[LDA+SOC] ReMo2S3Se3, atomically thin sheet, +1.5% biaxial strain in its plane (remark: doubtful: the average over energy may be far from the value at the Fermi level itself, and can even change the other way): density of states within about 0.2 eV of the Fermi level = 0.450 states/eV per atom
[GGA-PBE] bcc indium metal: density of states within about 0.2 eV of the Fermi level = 0.470 states/eV per atom, mean Fermi velocity = 14.53 10⁵ m/s
[GGA-PBE] monoclinic Ni3CoGe2Si2 in #6, -0.8% biaxial strain in the (010) plane: density of states within about 0.2 eV of the Fermi level = 0.304 states/eV per atom, energy relative to the unstrained cell = 0.491 meV/atom, mean in-plane stress, positive in tension = -0.854 GPa
[optB86b-vdW] orthorhombic CuPtAsS2 in #36, +2.4% uniaxial strain along [010] (remark: doubtful): density of states within about 0.2 eV of the Fermi level = 0.111 states/eV per atom
[GGA-PBE] MgAl4 in I4/mmm (remark: doubtful): density of states within about 0.2 eV of the Fermi level = 0.391 states/eV per atom
[GGA-PBEsol] monoclinic VNb7 in #10, +2.4% uniaxial strain along [010]: density of states within about 0.2 eV of the Fermi level = 1.494 states/eV per atom, energy relative to the unstrained cell = 1.612 meV/atom, uniaxial stress, positive in tension = 1.061 GPa
[GGA-PBEsol] orthorhombic NiCoSi2 in #26, -2.4% biaxial strain in the (001) plane, other dimensions held: density of states within about 0.2 eV of the Fermi level = 0.325 states/eV per atom, energy relative to the unstrained cell = 19.01 meV/atom, mean in-plane stress, positive in tension = -11.35 GPa
[GGA-PBEsol] Co3Ag in Pmmm, -1.5% biaxial strain in the (001) plane: density of states within about 0.2 eV of the Fermi level = 1.118 states/eV per atom, mean Fermi velocity = 2.619 10⁵ m/s, spin polarisation near the Fermi level = -72.61 %, largest spin moment on one atom = 1.665 μB, mean in-plane stress, positive in tension = -3.791 GPa
[MS2] rhombohedral Hf5CN4 in #166, -3.6% biaxial strain in the (0001) plane: density of states within about 0.2 eV of the Fermi level = 0.259 states/eV per atom
[r2SCAN+rVV10] hexagonal ReMoSe4 in #187, at 6 GPa: density of states within about 0.2 eV of the Fermi level = 0.513 states/eV per atom
[GGA-PBEsol] orthorhombic Mo2Ti2CN in #44, -1.6% biaxial strain in the (100) plane: density of states within about 0.2 eV of the Fermi level = 0.760 states/eV per atom, energy relative to the unstrained cell = 10.64 meV/atom, mean in-plane stress, positive in tension = -8.791 GPa
[r²SCAN] tetragonal Pb2Pd in #140, at 0.5 GPa: density of states within about 0.2 eV of the Fermi level = 0.475 states/eV per atom
[GGA-PBEsol] tetragonal Cu4KO3 in #123: density of states within about 0.2 eV of the Fermi level = 0.698 states/eV per atom
[optB88-vdW] orthorhombic GeSi2C2Sn in #44, -0.5% uniaxial strain along [010]: density of states within about 0.2 eV of the Fermi level = 0.254 states/eV per atom
[GGA-PBEsol] C15 CaAl2 in Fd-3m, at 1 GPa: density of states within about 0.2 eV of the Fermi level = 0.468 states/eV per atom, melting point = 1518 K [experimental value: CaAl2 (Fd-3m) at ambient pressure: melting point = 1353 K]
[WC] orthorhombic NbTaAsP in #44, +1.5% biaxial strain in the (001) plane (remark: doubtful: the average over energy may be far from the value at the Fermi level itself, and can even change the other way): density of states within about 0.2 eV of the Fermi level = 0.170 states/eV per atom
[r²SCAN] Sc in Im-3m: density of states within about 0.2 eV of the Fermi level = 2.256 states/eV per atom, mean Fermi velocity = 2.370 10⁵ m/s
[r²SCAN] CdI2-type palladium ditelluride, -1% uniaxial strain along [1-100]: density of states within about 0.2 eV of the Fermi level = 0.463 states/eV per atom, energy relative to the unstrained cell = 0.639 meV/atom, uniaxial stress, positive in tension = -0.807 GPa
[LDA] cubic Ti3TaC4 in #215: density of states within about 0.2 eV of the Fermi level = 0.374 states/eV per atom
[PW91] orthorhombic Nb2TaC3 in #71, -2.25% uniaxial strain along [001], other dimensions held: density of states within about 0.2 eV of the Fermi level = 0.333 states/eV per atom
[GGA-PBEsol] tetragonal Co2WMoTa4 in #123: density of states within about 0.2 eV of the Fermi level = 0.690 states/eV per atom, spin polarisation near the Fermi level = 38.04 %, largest spin moment on one atom = 0.954 μB
[GGA-PBE] cubic Al4RhCo3 in #229, -1.5% biaxial strain in the (110) plane: density of states within about 0.2 eV of the Fermi level = 0.397 states/eV per atom, mean in-plane stress, positive in tension = -6.257 GPa
[GGA-PBE] cubic PtCo in #221: density of states within about 0.2 eV of the Fermi level = 1.664 states/eV per atom, spin polarisation near the Fermi level = -86.80 %, largest spin moment on one atom = 1.970 μB, energy relative to the P4/mmm structure = 175.1 meV/atom [experimental value: PtCo (CuAuI type, P4/mmm): ordered moment = 1.6 μB (for Co, atomically ordered)]
[GGA-PBEsol] Ag3CuNi2Sn2 in Pm, +6.75% shear strain between [100] and [010]: density of states within about 0.2 eV of the Fermi level = 0.436 states/eV per atom, energy relative to the unstrained cell = 3.466 meV/atom, shear stress = 0.965 GPa